Simulation summary

BiNbO4 (C2/c); MS1 (remark: doubtful: it includes the strain energy of another functional's geometry); E_form -2.17 eV/atom